Computed values

Crystal	Symmetry	Case	Method	Vacuum work function [eV]
intermetallic TaNbPd(100) slab	P4/nmm	8.2 Å thin film	DFT-PBEsol	4.00
Sr$_{3}$Al$_{2}$Si$_{2}$ (strontium aluminum silicide)	Immm	(010) slab, 11.9 Å thin film	DFT-HSE06	3.34
intermetallic TiNi$_{2}$Al$_{5}$(100) slab	I4/mmm	5.9 Å thin film	DFT-PBEsol	4.53
LaRhGeO(100) slab	P4/nmm	10.3 Å thin film	DFT-r2SCAN	3.55
intermetallic FeCo$_{5}$Al$_{6}$(010) slab	Cmmm	6.0 Å thin film	DFT-r2SCAN	4.78
Sr$_{2}$AsCl(10$\bar{1}$0) slab	R$\bar{3}$m	7.7 Å thin film	r²SCAN+D3(BJ)+SOC	3.09
In4SbTe3	I4/mmm	(100) surface, 6.1 Å film	DFT-PBEsol	4.49
LiSr$_{2}$RuO$_{6}$ (lithium strontium ruthenium oxide)	I4/m	(100) slab, 10.9 Å thin film	DFT-r2SCAN	5.90
YSc$_{2}$ZrSb$_{2}$ (yttrium scandium zirconium antimonide)	I4mm	(100) slab, 6.2 Å thin film	DFT (LDA)	3.57
Pd$_{2}$TeSe$_{2}$S(100) slab	P2$_{1}$	12.2 Å thin film	rev-vdW-DF2	4.37
Ni$_{3}$Sb$_{2}$As$_{2}$(010) slab	P2$_{1}$/c	9.5 Å thin film	DFT-PBEsol	4.67
Hf$_{2}$TaNbGe$_{2}$ (hafnium tantalum niobium germanide)	Immm	(100) slab, 7.6 Å thin film	DFT-r2SCAN	4.11